Simulation summary

Compound  Symmetry  Case  experiment  Theory  Remark  Result
CdTe  P42/mnm  -  CdTe (phase not stated): band gap = 1.44 eV (298 K, one of two phases listed, phase not identified)  HSE06  -  computed Eg 1.63 eV
Ag6AsPS6  R3  at 1.5 GPa  -  r2SCAN  -  hole eff. mass (directional harmonic avg.) 0.513 mₑ
Pd9CuSn2  P4/mmm  -  -  PBEsol  doubtful: two programs disagree under PBEsol  n(193 nm) 1.330
tetragonal strontium zirconate  -  at 6 GPa  -  TASK  doubtful  hole eff. mass (directional harmonic avg.) 0.802 mₑ
TaMoNiAl9  R3  at 20 GPa  -  r2SCAN  -  lattice parameter along the a axis 4.669 Å; unit cell dimension c 25.45 Å; crystal density 5.998 g/cm3; average nearest-neighbor distance 2.582 Å; distance from tantalum to the closest atom in its first coordination shell 2.636 Å; distance from Ta to its farthest first-shell neighbor 2.697 Å
MnPtO3  R-3  -  -  MACE-MPA-0 (machine-learned potential)  -  lowest optical phonon frequency at Γ (imaginary shown as negative) 128.0 1/cm
ZrTaAu8  P4/m  -  -  PBEsol  -  E_f -0.24 eV/atom
WMo2Te6  C2/m  -  -  rev-vdW-DF2  doubtful: it includes the strain energy of another functional's geometry  E_f -0.03 eV/atom
Zr3Co2Cu3  P-62m  -0.75% uniaxial strain along [0001]  -  MS-PBEl  -  density of electronic states g(E) within roughly 0.2 eV on either side of the Fermi level 0.860 states/eV per atom
rock-salt magnesium sulfide  Fm-3m  -  -  DD-r2SCANH  -  computed Eg 4.68 eV
MgScAl6  P4/mmm  -  -  PET-OMat-S (machine-learned potential)  -  bulk modulus 85 GPa
KZrCl3  P63/mmc  -  -  PET-OMat-S (machine-learned potential)  -  E_f -1.80 eV/atom